Calculated properties

Q: What does GGA-PBEsol give for V2MoSi2 (vanadium molybdenum silicide) (space group P4/mbm)?
A: The K0 is 214 GPa.

Task: estimate the PET-OMat-S (machine-learned potential) result for TaZrCrMo3 intermetallic (space group R3m).
Answer: K0 206 GPa

Q: What does PET-OMAD-S (machine-learned potential) give for BaSrBi2S5 (space group Cm)?
A: The K0 is 51 GPa.

Q: What does GGA-PBEsol give for LuSbS4 (space group C2/c) (remark: doubtful: it relaxed to a cell whose proportions differ from the given one's by over 8%)?
A: The K0 is 76 GPa.

Task: estimate the GGA-PBEsol result for SrYGa4 intermetallic (space group I-4m2).
Answer: K0 64 GPa

Task: estimate the GGA-PBEsol result for AgNi7 intermetallic (space group P4/mmm).
Answer: K0 206 GPa

Q: What does PET-OMat-S (machine-learned potential) give for Ga2AlPSb2 (space group P3m1)?
A: The K0 is 52 GPa.

Task: estimate the GGA-PBEsol result for Hf2ZrSe5S (space group Cm).
Answer: K0 47 GPa

Task: estimate the GGA-PBEsol result for AgCdAsS4 (space group I-4).
Answer: K0 35 GPa

Task: estimate the GGA-PBEsol result for Mg6CdO7 (magnesium cadmium oxide) (space group R-3m).
Answer: K0 157 GPa

Task: estimate the MACE-MPA-0 (machine-learned potential) result for LaAuSi (space group I-4m2).
Answer: K0 81 GPa

Q: What does GGA-PBEsol give for TiMo3CN3 (space group P3m1)?
A: The K0 is 353 GPa.